Computed values

1. amorphous In-Ga-Zn-O (In:Ga:Zn = 1:3:2), O atom (bonded to 1 In and 2 Ga; 3.16 Å from the defect) at interstitial H (charge -1; as H on metal; nearest metals In at 1.9 Å, Ga at 1.9 Å, Zn at 2.0 Å, Ga at 3.1 Å and Ga at 3.3 Å): r²SCAN (remark: such values missed their lab check; a learned potential made the glass; usually not the lowest form at this charge) ¹⁷O quadrupole coupling C_Q (eQV_zz/h) 5.73 MHz, asymmetry ηQ of the quadrupole coupling tensor 0.27
2. bare Rh(111) substrate, ordered monolayer of the thiol C11H25NS (R-SH → RS* + ½ H2, R = 11-aminoundecyl), Γ = 5.36 molecules nm⁻², 1/cell: rev-vdW-DF2 (remark: this kind of calculation missed its lab check; such tilts were far too large) chain tilt θt away from the perpendicular to the surface 3 degrees
3. monoclinic ZrO2 in P21/c, Ga on Zr's site next to N on O's site, charge +4, at a 3-fold site of O, C1 symmetry, local vibrational mode: the 3rd highest of 3: r²SCAN (remark: the structure may be metastable in r2SCAN; may lie within the host's longitudinal optical band) fraction of the mode's kinetic energy on one O atom 1.23 Å from the defect N atom 0.41, fraction of the mode's kinetic energy on one O atom 1.26 Å from the defect N atom 0.37, mode kinetic energy fraction on the defect N 0.20
4. an O vacancy with added H near the interface of Al2O3 on GaN(0001), 1.1 Å into the amorphous Al2O3 from interface 2, the N face, (000-1), of GaN against Al2O3: HISS (remark: one site in one model; the defect moves or rebonds away from this site; includes a wider rearrangement of the stack; not checked against measurements) energy required to remove the H atom to a free neutral atom at fixed defect charge -1 2.12 eV, energy cost of removing the bound H as a free atom with EF at the conduction band edge of GaN 1.92 eV